Computed values

cubic C in #227 (uniaxial ε_[111] = +2.4%, ε_⊥ = 0) was studied in DFT (r2SCAN), where its energy relative to the unstrained cell equals 11.84 meV/atom and its uniaxial stress, positive in tension equals 27.23 GPa.
Y2AlInO6 in Cm (-3% biaxial strain in the (100) plane) was studied in DFT (r2SCAN), where its energy relative to the unstrained cell equals 21.23 meV/atom and its mean in-plane stress, positive in tension equals -9.110 GPa.
cubic ordered Cd0.75Zn0.25O in #215 ((110) plane strained biaxially by +1%) was studied in vdW-DF3-opt1, where its energy relative to the unstrained cell equals 1.011 meV/atom and its mean in-plane stress, positive in tension equals 1.236 GPa.
Within MACE-MPA-0 (machine-learned potential), W in Pm-3n (+0.5% uniaxial strain along [110]) is found to have an energy relative to the unstrained cell of 0.217 meV/atom and a uniaxial stress, positive in tension of 0.858 GPa.
Within r²SCAN+D4, MgBeZn2Te4 in R3m (-0.8% biaxial strain in the (10-10) plane) is found to have an energy relative to the unstrained cell of 1.049 meV/atom and a mean in-plane stress, positive in tension of -0.757 GPa.
Nb in Im-3m (+2% biaxial strain in the (001) plane, other dimensions held) was studied in EAM (force field), where its energy relative to the unstrained cell equals 14.96 meV/atom and its mean in-plane stress, positive in tension equals 6.468 GPa.
Within DFT (PBEsol), rhombohedral potassium sodium lead bromide KNaPb2Br6 in #146 (uniaxial ε_[1-100] = +2.4%, ε_⊥ = 0) is found to have an energy relative to the unstrained cell of 1.667 meV/atom and a uniaxial stress, positive in tension of 0.625 GPa.
Al8P4As3Sb in P3m1 (-2.25% uniaxial strain along [11-20]) was studied in DFT (PBEsol), where its energy relative to the unstrained cell equals 4.011 meV/atom and its uniaxial stress, positive in tension equals -2.546 GPa.
tetragonal Li5PS in #123 (+1.6% uniaxial deformation along [001]) was studied in DFT (r2SCAN), where its energy relative to the unstrained cell equals 0.699 meV/atom and its uniaxial stress, positive in tension equals 0.995 GPa.
Within DFT (r2SCAN), monoclinic La4N2S3 in #15 (uniaxial ε_[010] = +3%, ε_⊥ = 0) is found to have an energy relative to the unstrained cell of 8.811 meV/atom and a uniaxial stress, positive in tension of 3.723 GPa.
CaScCu2Pb2 in P-3m1 (+0.5% biaxial strain in the (0001) plane) was studied in SevenNet-0 (machine-learned potential), where its energy relative to the unstrained cell equals 0.439 meV/atom and its mean in-plane stress, positive in tension equals 0.622 GPa.
Within DFT (PBEsol), rhombohedral calcium tin oxide CaSnO3 in #148 ((0001) plane strained biaxially by +1%) is found to have an energy relative to the unstrained cell of 2.412 meV/atom and a mean in-plane stress, positive in tension of 2.881 GPa.